Calculated properties

## single Ag atom adsorbed on the W(110) surface at a biaxial tensile strain of 3%
r²SCAN+rVV10 results
distance to the nearest W atom (at its lowest site): 2.72 Å
height above the clean surface's outermost atom (at its lowest site): 2.12 Å
Bader charge (at its lowest site): -0.23 e
magnitude of its Hirshfeld spin moment (at its lowest site): 0.00 μB

## a single Ge adatom on bare WC(0001), ending in W
r²SCAN+rVV10 results
distance to the nearest W atom (at its lowest site): 2.52 Å
height above the clean surface's outermost atom (at its lowest site): 2.02 Å
Bader charge (at its lowest site): -0.32 e
magnitude of its Hirshfeld spin moment (at its lowest site): 0.00 μB